DFT results

Formula & System & Theory & Remark & E_seg^FS, interstitial solute from bulk IrAl to the IrAl fracture surface (negative = bound) [eV] \\
\hline
interstitial N at the coincidence interface of IrAl(110) with O-terminated α-quartz SiO2(0001) & one solute atom per 1.27 nm², matched at 10:6 surface cells, rotated by 0°, SiO2 strained by 1.4% and -0.6% & r²SCAN & not checked against measurements; an idealized interface, with no sites tried inside the SiO2; the partner has distorted; the host has moments that may be an artifact; the conductor would break within itself first; the fracture surfaces are metastable; the bare oxygen-rich face may have a lower form & -4.37 \\